First-principles data

Within derived from HSE06, and from the study of self-trapping (r²SCAN, with the carrier's self-interaction removed), with any spin-orbit correction, Na2Sr3(O2)4 [C2/m] is found to have a calculated separation of the self-trapped hole level from the CBM (any SOC correction included in the gap) of 1.96 eV.
Within r²SCAN+rVV10, Sr₂Na₃KTe₂I₄ [C2/m] is found to have a crystallographic density D_x of 4.01 g/cm^3, an E_compound − E_competing phases of 40 meV per atom and a cohesive energy of 3.23 eV/atom.
Within DFT (r2SCAN), cobalt platinum phosphide (CoPt₅P) [P4/mmm] is found to have a calculated E_gap of 0.0 eV.
Within r²SCAN+U, nickel scandium oxide (Ni₆Sc₂O₉) [P3̄1m] is found to have a maximum local magnetic moment of 1.66 Bohr magnetons, a saturation magnetisation μ_0M_s of 0.00 T and an E(lowest non-FM order) − E(FM) of -54 meV per magnetic atom.